Calculated properties

r2SCAN meta-GGA run on PdRuHf₂Sb₂ (I4̄2d) finished: C11 = 222 GPa, C12 = 107 GPa, C13 = 108 GPa, C33 = 227 GPa, C44 = 71.4 GPa, C66 = 70.1 GPa
r2SCAN meta-GGA run on Al₂Au₅Ag₅ (C2/m) finished: abs. cross section per particle volume (small sphere in water, 400–700 nm) = 24 μm²/μm³, abs. cross section per particle volume (small sphere in water, 700–1350 nm) = 1.9 μm²/μm³
r2SCAN+U shifted to the HSE06 gap run on LiSr3MoO6 (C2/c) finished: calculated excess of the optical onset over the energy gap = 0.27 eV, photon energy at which the direct absorption coefficient reaches 10 μm⁻¹ = 3.91 eV, absorption coefficient at 589 nm from direct transitions = 9.1 per μm, theoretical maximum power conversion efficiency of a 0.5 μm thick solar cell from direct absorption = 14.6 %
r2SCAN meta-GGA run on ThCrB4 (Pbam) finished: imaginary part of the interband dielectric function at 0.5 eV = 38, imaginary part of the interband dielectric function at 0.75 eV = 31, imaginary part of the interband dielectric function at 1 eV = 23, imaginary part of the interband dielectric function at 1.25 eV = 18, imaginary part of the interband dielectric function at 1.5 eV = 18, imaginary part of the interband dielectric function at 2 eV = 16